Computed values

Within GGA-PBEsol, ReNi7 (Fm-3m) (remark: doubtful) is found to have a net magnetic moment of 0.24 μB/atom.
Within r²SCAN, Co6Mg3Al2Si (Immm) (1.5 GPa) is found to have a lattice constant a of 4.043 Å, a lattice constant b of 5.721 Å, a lattice constant c of 12.12 Å, a density of 6.025 g/cm³, a mean distance to the nearest neighbour of 2.441 Å and a shortest distance from Mg to its first shell of neighbours of 2.454 Å.